DFT results

| Crystal | System | Theory | Remark | Energy of the transition state relative to the gas-phase reactant [eV] |
|---|---|---|---|---|
| reaction Ru(C6H6)(chd)* → Ru(chd)* + C6H6* on Ru(10-15) precovered with 5.9 NH per nm² | 1.69 nm² cell, chd: 1,3-cyclohexadiene | RPBE//rev-vdW-DF2 | the layer rearranges into a higher form than its reference, and a lower one may exist; the search may have missed a lower arrangement of the layer | 1.27 |